First-principles data

1. initially bare amorphous HfO2, then modified (O replaced by 2 Cl: 7.5 per nm²), recoil ejection of HfCl3 from the surface, kick along the outward normal to the group HfCl3 as a whole, which has 3 Hf-Cl bonds to the surface and whose Hf lies 1.39 Å below the highest atom, 1.19 nm² cell at 0 K, one trajectory after a recoil of 4.456 eV, the departing fragment being the kicked atoms with any ligands that hung on them, less any that have broken away: r2SCAN molecular dynamics (remark: a learned potential made the glass) magnetic moment within the departing fragment's atomic spheres (at 266.04 fs) 0.00 μB, magnetic moment within the departing fragment's atomic spheres (at 317.03 fs) 0.00 μB, magnetic moment within the departing fragment's atomic spheres (at 377.03 fs) 0.00 μB, magnetic moment within the departing fragment's atomic spheres (at 437.03 fs) 0.00 μB, magnetic moment within the departing fragment's atomic spheres (at 497.03 fs) 0.00 μB, magnetic moment within the departing fragment's atomic spheres (at 560.03 fs) 0.00 μB